Calculated properties

crystal & space group & system & theory & remark & result \\
\hline
trigonal CdMgSSe & P3m1 & (0001) biaxial strain, ε = +1.5% & WC & - & calculated energy gap 1.39 eV \\
orthorhombic CoNiAl$_{2}$ & Pmn2$_{1}$ & with the lattice vectors of CoNiSi$_{2}$ & PBEsol & - & DOS within ~0.2 eV of E$_{F}$ 0.607 states/eV per atom; spin polarisation near the Fermi level -1.34 %; largest atomic spin magnetic moment 0.258 μB \\
FeCoAs2 & Pmn21 & -1.2% biaxial strain in the (001) plane & PBEsol & doubtful & DOS within ~0.2 eV of E$_{F}$ 0.343 states/eV per atom \\
orthorhombic W$_{3}$MoS$_{4}$Se$_{4}$ & Pmm2 & - & HSE06@PBE & - & calculated minimum direct band gap 1.504 eV \\
orthorhombic ordered TaW$_{1.5}$Mo$_{0.5}$ & Cmm2 & - & LAK & - & DOS within ~0.2 eV of E$_{F}$ 0.504 states/eV per atom \\
cubic magnesium plumbide & Fm$\bar{3}$m & with the lattice vectors of Mg$_{2}$Sn & PBEsol & - & average distance from each atom to its closest neighbor 2.917 Å; mean Pb-site bond distance (CN = 8) 2.917 Å \\
hexagonal Ti$_{2}$InN & P6$_{3}$/mmc & - & PET-OMAD-S (machine-learned potential) & - & average volume per atom 14.0 A^3/atom \\
tetragonal Pb$_{2}$ZnF$_{6}$ & I4/mmm & - & optB88-vdW & - & calculated minimum direct band gap 4.389 eV \\
rhombohedral ordered CdSe$_{0.5}$Te$_{0.5}$ & R$\bar{3}$m & - & PET-OMAD-S (machine-learned potential) & - & average volume per atom 24.6 A^3/atom \\
monoclinic Cu$_{4}$In$_{3}$AlO$_{8}$ & C2/m & (001) biaxial strain, ε = -0.75% & PBEsol & - & electron effective mass 0.52 mₑ \\
RhPtO4 & Pmmm & +2.4% biaxial strain in the (001) plane & SevenNet-0 (machine-learned potential) & - & average volume per atom 11.5 A^3/atom \\
MnPtAgGe & F-43m & - & r2SCAN+rVV10 & doubtful: it includes the strain energy of another functional's geometry & formation energy -0.19 eV per atom \\
orthorhombic Pt$_{5}$PdGe$_{2}$Si & Amm2 & under uniaxial strain of +3% in the [010] direction & PET-OMat-S (machine-learned potential) & - & average volume per atom 15.6 A^3/atom \\
trigonal AlB$_{2}$As$_{3}$ & P3m1 & (0001) biaxial strain, ε = +1.6% & rVV10 & - & (0001) out-of-plane strain -0.503 % \\
cubic ordered Hf$_{0.5}$Zr$_{0.5}$Mo$_{2}$ & F$\bar{4}$3m & under 10 GPa pressure & PBEsol & - & average volume per atom 16.9 A^3/atom \\
trigonal Al$_{3}$As$_{2}$Sb & P3m1 & (10$\bar{1}$0) biaxial strain, ε = +1.5% & GW (G0W0 from PBE) & - & calculated energy gap 1.15 eV \\